Within DFT-LDA, polar orthorhombic (Pca21) HfO2 ((011) film at +2% biaxial strain, uniform polarization reversal with oxygen crossing the cation planes, through Pbcm) (remark: not checked against measurements) is found to have a ferroelectric switching barrier of 162.0 meV per formula unit and a ½ΔP on switching, c-axis component of 69.7 μC cm⁻².
Within DFT-LDA, wurtzite Ga0.75Sc0.25N with Lu on 4.17% of the cation sites (stress-free, one quasi-random Ga34Sc12Lu2N48 cell, lowest unconstrained path found for polarization reversal in 48 formula units) (remark: not checked against measurements) is found to have a ferroelectric switching barrier of 87.8 meV per formula unit.
Within r²SCAN+rVV10, wurtzite-type ZnO with calcium substituted on 4.17% of the cation sites (zero stress, single Zn46Ca2O48 SQS, homogeneous polarization switching via the nonpolar h-BN-like phase) (remark: not checked against measurements) is found to have a ferroelectric switching barrier of 100.3 meV per formula unit, an energy difference between the reversed and initial states at fixed dopant positions of 0.0 meV per formula unit and a ½ΔP on switching, c-axis component of 83.5 μC cm⁻².
Within DFT-LDA, polar orthorhombic (Pca21) ZrO2 with B on 12.5% of the cation sites and compensating vacancies on 3.12% of the O sites (no applied stress, one quasirandom Zr28B4O62 supercell, single-domain homogeneous reversal, Pbcm-mediated, O crossing from one side of the cation planes to the other) (remark: not checked against measurements; the polar phase is strongly distorted) is found to have a ferroelectric switching barrier of 219.1 meV per formula unit, an energy difference between the reversed and initial states at fixed dopant positions of -3.3 meV per formula unit and a ½ΔP on switching, c-axis component of 83.6 μC cm⁻².
wurtzite GaN with Sc on 8.33% of the cation sites ((0001) film at 0% biaxial strain, one quasi-random Ga44Sc4N48 cell, uniform polarization reversal through the layered hexagonal structure) was studied in r²SCAN+rVV10 (remark: not checked against measurements), where its ferroelectric switching barrier equals 514.4 meV per formula unit and its energy difference between the reversed and initial states at fixed dopant positions equals 0.0 meV per formula unit.
Within r²SCAN, wurtzite-type AlN with gadolinium substituted on 8.33% of the cation sites ((0001) film, 0% biaxial strain, one Al44Gd4N48 SQS, lowest-barrier unconstrained switching path found, 48 f.u.) (remark: not checked against measurements) is found to have a ferroelectric switching barrier of 68.4 meV per formula unit.
Within r²SCAN, polar orthorhombic (Pca21) ZrO2 with Dy on 6.25% of the cation sites and compensating vacancies on 1.56% of the O sites (σ = 0, one Zr30Dy2O63 SQS supercell, coherent polarization reversal with polar/spacer layer exchange) (remark: not checked against measurements) is found to have a ferroelectric switching barrier of 32.4 meV per formula unit, an energy difference between the reversed and initial states at fixed dopant positions of 15.7 meV per formula unit and a ½ΔP on switching, c-axis component of 45.5 μC cm⁻².
polar orthorhombic (Pca21) ZrO2 with Ce on 6.25% of the cation sites ((001) film at 0% biaxial strain, one quasi-random Zr30Ce2O64 cell, lowest unconstrained path found for polarization reversal in 32 formula units) was studied in GGA-PBEsol (remark: not checked against measurements), where its ferroelectric switching barrier equals 31.1 meV per formula unit.
wurtzite-type GaN with scandium on 33.3% of the cation sites, filling adjoining basal planes sequentially (σ = 0, Ga32Sc16N48 cell, uniform +P → layered hexagonal → −P switching) was studied in r²SCAN+rVV10 (remark: not checked against measurements), where its ferroelectric switching barrier equals 226.1 meV per formula unit and its energy difference between the reversed and initial states at fixed dopant positions equals -3.2 meV per formula unit.
wurtzite-type AlN with magnesium substituted on 16.7% and tantalum on 8.33% of the cation sites ((0001) film, +1% biaxial strain, one Al36Mg8Ta4N48 SQS, lowest-barrier unconstrained switching path found, 48 f.u.) was studied in GGA-PBEsol (remark: not checked against measurements), where its ferroelectric switching barrier equals 74.8 meV per formula unit.
Pca2₁ HfO2 with 3.12% Nb on cation sites and 1.56% N on anion sites (no applied stress, one quasirandom Hf31NbO63N supercell, single-domain homogeneous reversal, Pbcm-mediated, O crossing from one side of the cation planes to the other) was studied in HSE06 on r²SCAN+rVV10 geometries (remark: not checked against measurements), where its ferroelectric switching barrier equals 190.5 meV per formula unit.
Within HSE06 on r²SCAN+rVV10 geometries, Si-substituted polar orthorhombic ZrO2 (6.25% of cation sites) with plane-by-plane dopant filling of adjacent cation planes normal to the Pca2_1 c axis (zero stress, Zr30Si2O64 supercell, lowest-energy unconstrained polarization switching path found for 32 formula units) (remark: not checked against measurements; the path passes a structure below both polar states) is found to have a ferroelectric switching barrier of 0.4 meV per formula unit.
polar orthorhombic (Pca21) HfO2 with Ca on 3.12% of the cation sites and compensating vacancies on 1.56% of the O sites ((001) film, +2% biaxial strain, one Hf31CaO63 SQS, lowest-barrier unconstrained switching path found, 32 f.u.) was studied in HSE06 on r²SCAN+rVV10 geometries (remark: not checked against measurements; the path passes a structure below both polar states; its saddle is one of uniform reversal), where its ferroelectric switching barrier equals 11.4 meV per formula unit.
Within GGA-PBEsol, wurtzite-type AlN with scandium on 33.3% of the cation sites, filling adjoining basal planes sequentially (zero stress, Al32Sc16N48 supercell, lowest-energy unconstrained polarization switching path found for 48 formula units) (remark: not checked against measurements) is found to have a ferroelectric switching barrier of 58.9 meV per formula unit.
wurtzite-type AlN with yttrium substituted on 25% of the cation sites (zero stress, single Al36Y12N48 SQS, homogeneous polarization switching via the nonpolar h-BN-like phase) was studied in DFT-LDA (remark: not checked against measurements), where its ferroelectric switching barrier equals 190.7 meV per formula unit and its energy difference between the reversed and initial states at fixed dopant positions equals 10.1 meV per formula unit.
Within DFT-LDA, Hf0.5Zr0.5O2 (Pca2₁) doped with Ce at 6.25% of the cation sublattice ((111) film, +3% biaxial strain, one Hf15Zr15Ce2O64 SQS, lowest-barrier unconstrained switching path found, 32 f.u.) (remark: not checked against measurements) is found to have a ferroelectric switching barrier of 3.3 meV per formula unit.
polar orthorhombic (Pca21) ZrO2 with Gd on 6.25% of the cation sites and compensating vacancies on 1.56% of the O sites ((111) thin film, in-plane biaxial strain 0%, one Zr30Gd2O63 quasirandom supercell, homogeneous ferroelectric switching along the Pbcm path in which O²⁻ penetrates the cation planes) was studied in r²SCAN (remark: not checked against measurements), where its ferroelectric switching barrier equals 158.3 meV per formula unit, its energy difference between the reversed and initial states at fixed dopant positions equals 16.1 meV per formula unit and its ½ΔP on switching, c-axis component equals 68.5 μC cm⁻².
w-Al0.75Sc0.25N:(Hf,C) with Hf substituting 8.33% of cations and C substituting 8.33% of anions (zero pressure, single Al32Sc12Hf4C4N44 SQS realization, lowest switching path found with all atoms free to move independently, 48 f.u.) was studied in DFT-LDA (remark: not checked against measurements), where its ferroelectric switching barrier equals 53.9 meV per formula unit.
Within GGA-PBEsol, w-GaN:(Mg,O) with Mg substituting 8.33% of cations and O substituting 8.33% of anions (zero pressure, single Ga44Mg4N44O4 SQS realization, lowest switching path found with all atoms free to move independently, 48 f.u.) (remark: not checked against measurements) is found to have a ferroelectric switching barrier of 101.2 meV per formula unit.
wurtzite Al0.75Sc0.25N with Gd on 4.17% of the cation sites (stress-free, one quasi-random Al34Sc12Gd2N48 cell, lowest unconstrained path found for polarization reversal in 48 formula units) was studied in HSE06 on r²SCAN+rVV10 geometries (remark: not checked against measurements), where its ferroelectric switching barrier equals 68.1 meV per formula unit.
Within DFT-LDA, polar orthorhombic (Pca21) Hf0.5Zr0.5O2 with N on 3.12% of the anion sites and compensating vacancies on 1.56% of the O sites (stress-free, one quasi-random Hf16Zr16O61N2 cell, uniform polarization reversal through the tetragonal structure) (remark: not checked against measurements) is found to have a ferroelectric switching barrier of 42.8 meV per formula unit, an energy difference between the reversed and initial states at fixed dopant positions of 12.4 meV per formula unit and a ½ΔP on switching, c-axis component of 51.9 μC cm⁻².
Within r²SCAN, Y/Ta co-substituted Pca2₁ HfO2 (Y on 3.12% of cation sites, Ta on 3.12% of cation sites) (zero pressure, single Hf30YTaO64 SQS realization, lowest switching path found with all atoms free to move independently, 32 f.u.) (remark: not checked against measurements) is found to have a ferroelectric switching barrier of 62.5 meV per formula unit.
Within DFT-LDA, wurtzite GaN with Lu on 8.33% of the cation sites ((0001) film at -1% biaxial strain, one quasi-random Ga44Lu4N48 cell, lowest unconstrained path found for polarization reversal in 48 formula units) (remark: not checked against measurements) is found to have a ferroelectric switching barrier of 112.9 meV per formula unit.
oxygen-deficient wurtzite ZnO (6.25% of O sites vacant, no charge compensation) (zero stress, Zn48O45 supercell, lowest-energy unconstrained polarization switching path found for 48 formula units) was studied in r²SCAN (remark: not checked against measurements), where its ferroelectric switching barrier equals 57.4 meV per formula unit.